DFT results

compound; space group; case; method; result
orthorhombic Ag8S; Immm; started as Imm2; MACE-MPA-0 (machine-learned potential); average volume per atom 20 Å³ per atom
trigonal HgZn3S2Te2; P3m1; -; PET-OMAD-S (machine-learned potential); formation enthalpy -0.4 eV per atom